DFT results

Q: What does r²SCAN give for a vanadium atom occupying a W lattice site in Hf2Ta2WC5 [R-3m] (site fraction 1/4)?
A: The a is 3.190 angstrom, the c lattice constant is 38.79 angstrom, the mean dopant-site bond length (CN = 6) is 2.186 angstrom and the ΔV_atom/V_atom is -0.484 %.